Simulation summary

Compound & System & Functional & Remark & Mean optical permittivity \\
\hline
Mo-substituted orthorhombic Pca2_1 ZrO2 (Mo on 6.25% of cation sites) compensated by vacancies on 3.12% of cation sites & fully relaxed, single Zr29Mo2O64 SQS & PBEsol & not checked against measurements & 5.72 \\
Cd-doped tetragonal (P42/nmc) ZrO2 with Cd on 9.38% of cation sites and compensating vacancies on 4.69% of O sites & fully relaxed, single Zr29Cd3O61 SQS & LDA & not checked against measurements & 5.47 \\